Computed values

We ran r2SCAN+rVV10 on an inhibitor layer of hexamethyldisilazane (bound by SiMe3(NHSiMe3) → Si2C6H18N* + ½ H2) on bare TiN(100) (1.78 nm² cell, 0.6 molecules per nm²) (remark: its electronic state is in doubt) and found that its mean d_N-Ti at the adsorbate-surface interface is 2.09 Å, its average Bader partial charge of the largest surface-bound fragment of a molecule is -0.74 e and its change in surface dipole moment per simulation cell from the uninhibited surface (positive when its positive end faces outward) is -0.15 e Å.